Simulation summary

## Ge4SSe3, Ga substituting for Ge (site 3 of 4) in a sheet, 1 in 16
HISS results
remark: doubtful
net magnetic moment of the simulation cell (spin only): 1 Bohr magnetons